Computed values

According to r2SCAN, Ti4SnO10 (P-1) has a single-particle level of the hole polaron measured from the VBM of 1.13 eV and an energy gain upon hole self-trapping of 0.17 eV. According to r²SCAN+rVV10, Cl3LiSn (No. 161) has a single-particle level of the hole polaron measured from the VBM of 2.19 eV and an energy gain upon hole self-trapping of 1.004 eV. At the r2SCAN level, Al5O12Sc3 (No. 230) shows a single-particle level of the hole polaron measured from the VBM of 2.47 eV and an energy gain upon hole self-trapping of 0.811 eV. At the r2SCAN level, BHO9P2RbSc (No. 2) shows a single-particle level of the hole polaron measured from the VBM of 3.33 eV and an energy gain upon hole self-trapping of 0.848 eV. According to r2SCAN, YAlO3 (Pnma) has a single-particle level of the hole polaron measured from the VBM of 1.53 eV and an energy gain upon hole self-trapping of 0.495 eV. At the r²SCAN+rVV10 level, CClF3 (No. 36) shows a single-particle level of the hole polaron measured from the VBM of 1.86 eV, an energy gain upon hole self-trapping of 0.59 eV and a hole polaron migration barrier of 0.077 eV. According to r²SCAN+rVV10, BC18F15O2 (No. 2) has a single-particle level of the hole polaron measured from the VBM of 0.56 eV and an energy gain upon hole self-trapping of 0.273 eV. At the r2SCAN level, Al10Ge2O19 (No. 36) shows a single-particle level of the hole polaron measured from the VBM of 2.58 eV and an energy gain upon hole self-trapping of 1.10 eV. According to r2SCAN, CaGa3LaOS6 (No. 4) has a single-particle level of the hole polaron measured from the VBM of 1.66 eV and an energy gain upon hole self-trapping of 0.546 eV. At the r2SCAN level, CsNaTiO3 (Cmcm) shows a single-particle level of the hole polaron measured from the VBM of 2.10 eV and an energy gain upon hole self-trapping of 0.64 eV. According to r2SCAN, HoTaO4 (P2/c) has a single-particle level of the hole polaron measured from the VBM of 1.91 eV and an energy gain upon hole self-trapping of 0.50 eV. At the r²SCAN+rVV10 level, HgO4W (No. 15) shows a single-particle level of the hole polaron measured from the VBM of 0.79 eV, an energy gain upon hole self-trapping of 0.06 eV and a STH level depth on oxygen of 0.00 eV.